DFT results

Calculations on a Niᵢ center in orthorhombic disilicon dinitride oxide (Si₂ON₂) (Cmc2₁, No. 36) with DD-RSH-CAM (remark: a lower state may be missing; this method missed its lab check on levels) yield an emission FWHM at 300 K for electron capture in charge state +2 of 0.65 eV.
With DD-RSH-CAM, we obtain for an As_{O} center in zircon-type ZrSiO₄ (remark: this method missed its lab check on levels) a free-to-bound emission linewidth at 300 K (hole capture in charge state -1) of 0.66 eV.
With hybrid DFT (HSE06), we obtain for an Ag_{Zn} center in rhombohedral indium gallium zinc oxide (ZnInGaO₄) (R3m, No. 160) an emission FWHM at 300 K for electron capture in charge state +1 of 0.65 eV.
With DD-RSH-CAM, we obtain for a Sc_{Hf} center in orthorhombic HZO (HfZrO₄) (Cmmm, No. 65) (remark: a lower state may be missing; this method missed its lab check on levels) an emission FWHM at 300 K for electron capture in charge state 0 of 0.78 eV.
With hybrid DFT (HSE06), we obtain for a C_{Al} center in α-aluminum oxide (remark: this method missed its lab check on levels) a free-to-bound emission linewidth at 300 K (hole capture in charge state 0) of 1.10 eV.
Calculations on a Sr_{C} center in 4H-silicon carbide (2a site, CN = 4 (Si), d_avg = 1.89 Å) with hybrid DFT (HSE06) (remark: a lower state may be missing) yield an emission FWHM at 300 K for electron capture in charge state +3 of 0.34 eV.
Calculations on a Zr_{Al} center in monoclinic Al₃YN₄ (Cm, No. 8) (chemically ordered alloy, 2a site, 4 N neighbors, mean bond length 1.95 Å) with DD-RSH-CAM (remark: this method missed its lab check on levels) yield a free-to-bound emission linewidth at 300 K (hole capture in charge state 0) of 0.62 eV.
With DD-RSH-CAM, we obtain for an Agᵢ center in hexagonal lanthana (remark: a lower state may be missing; a charge may not be stable; this method missed its lab check on levels) an emission FWHM at 300 K for electron capture in charge state +2 of 0.69 eV.
With hybrid DFT (HSE06), we obtain for a Mnᵢ center in m-zirconium dioxide (remark: a lower state may be missing; this method missed its lab check on levels) an emission FWHM at 300 K for electron capture in charge state +3 of 0.68 eV.
Calculations on a Moᵢ center in cubic aluminum antimonide (AlSb) (F4̄3m, No. 216) with hybrid DFT (HSE06) (remark: a lower state may be missing; this method missed its lab check on levels) yield an emission FWHM at 300 K for electron capture in charge state +1 of 0.21 eV.
Calculations on a Naᵢ center in tetragonal BTO with DD-RSH-CAM (remark: the perfect host is probably unstable at 0 K; a lower state may be missing; this method missed its lab check on levels) yield a free-to-bound emission linewidth at 300 K (hole capture in charge state 0) of 0.77 eV.
With hybrid DFT (HSE06), we obtain for interstitial C in 2H-MoTe2 (P63/mmc) (remark: a lower state may be missing; a charge may not be stable; this method missed its lab check on levels) an emission FWHM at 300 K for electron capture in charge state +1 of 0.33 eV.